Compound; Space group; Case; Method; Remark; Result
alpha-Al₂O₃; -; Pb_Al, spin-polarized, total moment 1 μB at charge state 0 and 0 μB at charge state -1; HISS; such values missed their lab check; "E_rel (q = 0, from the q = -1 geometry) 1.37 eV; Huang–Rhys factor in charge state 0, starting from the geometry of charge state -1 29; effective phonon energy ħΩ in charge state 0, along the 0/-1 configuration coordinate 39 meV; E_rel (q = -1, from the q = 0 geometry) 1.48 eV; Huang–Rhys factor in charge state -1, starting from the geometry of charge state 0 32; effective phonon energy ħΩ in charge state -1, along the 0/-1 configuration coordinate 38 meV"
near-interface V_O for SiO₂ on the polar c-plane faces of 4H-SiC; -; 3.1 Å into the amorphous SiO2 from interface 1, the Si face, (0001), of 4H-SiC against SiO2, total charge 0, reaction: Si-Si + a free H atom → Si• + H-Si, or a bridge of H; r2SCAN+rVV10; "one path at one site in one model; the reactants have a lower arrangement; not checked against measurements"; "ΔE‡ (forward) 0.69 eV; reaction energy -1.24 eV"
S_1 on Ir(111); -; -; transition-state theory on RPBE with r2SCAN+rVV10's prefactor; the same calculation in r2SCAN+rVV10 missed its lab check on barriers; "Γ_hop per path in the easiest direction at 25 °C 110 s⁻¹; Γ_hop per path in the easiest direction at 100 °C 16000 s⁻¹; Γ_hop per path in the easiest direction at 250 °C 4.7e+06 s⁻¹; Γ_hop per path in the easiest direction at 400 °C 1.1e+08 s⁻¹"
bare rutile TiO2(110); -; "C atom (in C2H5; bonded to 2 H and C, and to Ti of the surface) of the adsorbed product of the step ZnEt2 → ZnEt* + Et*, coverage 0.87 per nm²"; PBEsol ΔSCF on r2SCAN+rVV10 geometries; "its lab check passed, but had no case like this; the product may have lower forms"; EB(C 1s) (adsorbate-free surface E_vac = 0, calibrated to one experimental line) 288.73 eV
Ga1 In1 O4 Zn1; R3m, #160; Sr_In, ordered model, q = -1; HSE06; its small supercell probably lowers the symmetry; "smallest eigenvalue of the on-site force-constant matrix of Sr 6.1 eV/Å²; Sr self-force constant in the principal direction of intermediate stiffness 14.3 eV/Å²; Sr self-force constant along the stiffest principal axis 14.3 eV/Å²"
C1 W1; P6̄m2, #187; V_W–N complex, N surrounded by 5 W and 1 C, with matrix C pushed off the regular sites; r2SCAN; not checked against measurements; "binding energy Eb between the vacancy and the N interstitial (zero-point vibrations omitted, positive if binding is favourable) 4.43 eV; Eb of interstitial N to the vacancy (with ZPE, Eb > 0 for attraction) 4.50 eV"
α-cristobalite SiO2(101) with 4.9 single silanols per nm²; -; band of the Mo-O stretch of O bonded to Mo (one mode per cell) at the reacting site after the step O-H* + MoOCl4 → O-MoOCl3* + HCl, 1.6 nm² cell; PBEsol; "not checked against measurements; the product may have lower forms"; infrared band strength per cell for out-of-plane polarisation 10 km/mol
non-crystalline In–Ga–Zn oxide with [In]:[Ga]:[Zn] = 1:1:2; -; "O atom (bonded to 1 In, 2 Ga and 1 Zn; 3.28 Å from the defect) at an O vacancy (charge +2; the missing O was bonded to 2 In and 1 Ga; nearest metals In at 2.3 Å, In at 2.3 Å, Ga at 3.2 Å, Ga at 3.3 Å and Ga at 3.3 Å)"; r2SCAN; "not checked against measurements; a learned potential made the glass; includes a lasting rearrangement of the glass; without the cell's charged background, about 0.2 eV higher per unit of positive charge; with the core hole its sign may differ"; "initial-state O 1s core-level binding energy shift relative to the O average in the defect-free film 0.34 eV; initial-state O 1s core-level shift (CLS) from the same atom's binding energy in the pristine structure 0.14 eV"
reaction Ru(C6H6)(chd)* → Ru(C6H6)* + chd* on Ru(10-15) precovered with 5.9 CO per nm²; -; 1.69 nm² cell, chd: 1,3-cyclohexadiene; rev-vdW-DF2; "this method missed its lab check on clean surfaces' barriers; an adsorbate's ring lies on the surface, and has nearly left its metal; the barrier may be too high, as the path starts above the reactants' lowest state; DFT didn't follow the whole path"; ETS − EIS, with the adsorbed reactant as initial state 1.63 eV
Al3 Sc1; Pm3̄m, #221; L1_2 phase, under uniaxial tensile stress along [221]; PBEsol; the same calculation in r2SCAN missed its lab check; ideal tensile strength (first maximum of the true stress) 11.8 GPa
β-Si₃N₄(0001) with surface densities of 6.0 nm⁻² for NH₂ and 6.0 nm⁻² for NH; -; "band of the skeletal bend at CH bonded to two C and Ru (mixed with the antisymmetric Ru-C stretch of CH bonded to two C and Ru; one mode per cell) at the reacting site after the step N-H* + Ru(EtCp)(dmpd) → N-Ru(EtCp)* + Hdmpd (dmpd = 2,4-dimethylpentadienyl), 1.5 nm² supercell"; rev-vdW-DF2; "such values missed their lab check in r2SCAN+rVV10; the product may have lower forms"; ω_harm 556 cm^-1
parallel bilayer of MgBr2 on SnSe2 with its upper layer shifted 1/6 of the cell's long diagonal from AbC CaB stacking; -; in-plane positions lettered from the bottom up, anions as capitals, layers strained to match, AbC AbC corresponds to 1/3; r2SCAN+rVV10; not checked against measurements; "total energy referenced to the AbC AbC stacking order 37.17 meV per unit cell; spacing of the atomic planes bounding the van der Waals gap 3.643 Å; Δφ (electrostatic potential in vacuum, above minus below) 70.4 mV"
H interstitial near the interface of SiO₂ and Si₀.₇₅Ge₀.₂₅(110) strained to Si; -; Si₀.₇₅Ge₀.₂₅, 0.3 Å from interface 1, bonding to Si: 2 at charge +1, 1 at charge -1; TASK; "one site in one model; a metastable level in HSE06; its rebonding leaves an atom further out short of a bond; the same calculation in HSE06 missed its lab check"; "Fermi level position above the Si₀.₇₅Ge₀.₂₅ VBM where the stable charge state changes between +1 and 0 0.60 eV; Fermi level position above the Si₀.₇₅Ge₀.₂₅ VBM where the stable charge state changes between 0 and -1 0.05 eV"
ordered In₀.₅Al₀.₅P; P4̄m2, #115; F_P; r2SCAN with HSE06 band edges; a charge may not be stable; "(0/-1) level relative to the valence band maximum 2.17 eV; (0/-1) level's depth below the conduction band minimum 0.10 eV; (-1/-2) level relative to the valence band maximum 2.20 eV; (-1/-2) level's depth below the conduction band minimum 0.07 eV"
AlN(10-10), with one NH2 on each top Al and one H on each top N; -; "band of the Al-N stretch of NH bonded to Al and Mo (mixed with the Mo-N stretch of NH bonded to Al and Mo; one mode per cell) at the reacting site after the step N-H* + MoO2Cl2 → N-MoO2Cl* + HCl, 0.9 nm² cell"; r2SCAN+rVV10; "not checked against measurements; the product may have lower forms"; infrared band strength per cell for out-of-plane polarisation 69 km/mol
Si dangling bond bonded back to two Si atoms and one O atom near the interface between SiO₂ and Si(001), model 3; -; 0.7 Å into the Si from interface 2, total charge 0, reaction: Si-H + H′2 → Si-H′ + HH′; r2SCAN+rVV10; "one path at one site in one model; the products have a lower arrangement; the same calculation in HSE06 missed its lab check"; "reverse activation energy 1.33 eV; reaction energy 0.13 eV"
the aqueous oxidation of the Si-Si bond of Si(NH2)3-SiH3 (a cluster model of silicon-rich nitride) by peracetic acid; -; 3 further explicit waters, etchant at 1 mol/L, multistep oxidation; r2SCAN-D4/SMD//B3LYP-D4; this method missed its lab check; "overall free-energy barrier ΔG‡ (25 °C, largest climb from the reactants or any earlier minimum) 31.3 kJ/mol; lg(k/s⁻¹) per bond from Eyring theory at 25 °C and c(etchant) = 1 mol/L 7.3"
gas-phase ligand-exchange reaction CuCl + Ga(CH₃)₃ → Cu(CH₃) + Ga(CH₃)₂Cl; -; -; collision-limit rate theory on ωB97M-V//ωB97X-D3(BJ); "not checked against measurements; no saddle was found, and the real rate may be far lower; the pair may be trapped as a complex"; "base-10 logarithm of an upper limit to the limiting high-pressure rate constant k∞ in cm³ molecule⁻¹ s⁻¹ at 100 °C -9.6; base-10 logarithm of an upper limit to the limiting high-pressure rate constant k∞ in cm³ molecule⁻¹ s⁻¹ at 200 °C -9.6; base-10 logarithm of an upper limit to the limiting high-pressure rate constant k∞ in cm³ molecule⁻¹ s⁻¹ at 300 °C -9.5; base-10 logarithm of an upper limit to the limiting high-pressure rate constant k∞ in cm³ molecule⁻¹ s⁻¹ at 400 °C -9.5"
gaseous SiH(NsBu2); -; name: (di-sec-butylamido)hydridosilicon; binary-encounter-Bethe (BEB) theory on G0W0 levels//ωB97X-D3(BJ); not checked against measurements; electron energy at the ionization cross section maximum 70 eV
4H-SiC; P6₃mc, #186; Ruᵢ, 4H polytype, charge +1, spin 1/2, about Cs symmetry, nucleus: Si with 4 C at 1.86 to 1.93 Å and 1 Ru at 2.63 Å, 2.63 Å from the atom with the most spin; HSE06; the isotropic part lacks core polarization; "smallest-magnitude principal value of the ²⁹Si hyperfine tensor -35.0 MHz; ²⁹Si hyperfine parameter A2 (principal values ordered by magnitude) -35.2 MHz; ²⁹Si principal hyperfine coupling constant of largest magnitude -39.5 MHz"
non-crystalline In–Ga–Zn oxide with [In]:[Ga]:[Zn] = 2:1:3; -; "O atom (bonded to 1 In and 3 Zn; 3.05 Å from the defect) at interstitial H (charge +1; as a hydroxyl; nearest metals In at 2.4 Å, Zn at 2.4 Å, Zn at 2.5 Å, Zn at 2.6 Å and Zn at 2.7 Å)"; HSE06 on r2SCAN geometries; "such values missed their lab check; a learned potential made the glass; the sign means little, as η is near 1"; C_Q (e²qQ/h) of ¹⁷O -2.45 MHz
ordered In₀.₇₅Al₀.₂₅As; P4̄3m, #215; Rh_Al, ordered alloy; r2SCAN+rVV10; -; "distance between Rh and its nearest neighbor As in the +2 charge state 2.37 Å; Rh off-site displacement, q = +2 0.01 Å; distance between Rh and its nearest neighbor As in the +1 charge state 2.38 Å; Rh off-site displacement, q = +1 0.09 Å"
gaseous YOCl; -; name: chlorooxoyttrium; binary-encounter-Bethe (BEB) theory on G0W0 levels//ωB97X-D3(BJ); not checked against measurements; "electron-impact TICS at 10 eV 0.0828 Å²; electron-impact TICS at 12 eV 1.02 Å²; electron-impact TICS at 15 eV 2.96 Å²; electron-impact TICS at 20 eV 5.43 Å²; electron-impact TICS at 30 eV 8.30 Å²; electron-impact TICS at 50 eV 10.6 Å²"
zincblende GaAs; F4̄3m, #216; (Hᵢ–Se_As) defect complex, charge +1, spin 1/2, about C3v symmetry, nucleus: As with 4 Ga at 2.42 to 2.46 Å, 3.63 Å from the atom with the most spin, mean of 3 alike; PBEsol on HSE06 geometries; "this charge is never the stable one; the isotropic part lacks core polarization; in a test radical the isotropic part was over 25% off the all-electron value"; "⁷⁵As isotropic hfcc 17.2 MHz; ⁷⁵As dipolar hyperfine coupling A_dip (A∥ = A_iso + 2A_dip) 1.85 MHz"